Calculated properties

one Al atom on suspended single-layer 1T-ZrS₂ with a closest-spaced pair of V_S, one per face
functional: r2SCAN+rVV10
remark: this method missed its lab check; the empty opening is metastable
energy relative to an adatom on the pristine sheet (at its deepest site): -0.35 eV
energy relative to an adatom on the pristine sheet (at the transition state for passing through): 0.50 eV